| Compound | Space group | Theory | Remark | Result |
|---|---|---|---|---|
| tetragonal ZrRuO₄ | I4₁md | HSE06 | - | ΔEf -2.2 eV/atom |
| MgGaAlO4 | P4122 | r²SCAN | - | mass density 4.44 g cm⁻³; cohesive energy Ec 5.60 eV/atom |
| rhombohedral Li₃In₃Bi₂(0001) slab | R-3m | r²SCAN | - | surface energy σ 0.3 J/m2 |
| triclinic Ag₂BiGeO₅ | P-1 | r2SCAN+rVV10 | - | ΔEf -1.0 eV/atom |
| rhombohedral Ca₂SBr₂ | R-3m | r2SCAN+rVV10 | - | mass density 3.22 g cm⁻³; energy relative to the most stable decomposition products 9 meV per atom; cohesive energy Ec 4.46 eV/atom |
| monoclinic VWSi₂ | P2/m | r²SCAN | the magnetic order is undecided | largest local moment 1.27 μB; saturation magnetization 0.00 T; absolute DOS spin polarization at EF 0.00 %; energy of the lowest non-ferromagnetic order relative to the ferromagnetic state -2 meV per magnetic atom |
| PrH3 | Pmmn | r²SCAN | - | average volume per atom 11 Å³ per atom |
| tetragonal LiCdZnInTe₄ | I-4 | HSE06 | - | total magnetic moment per atom 0.0 Bohr magnetons per atom |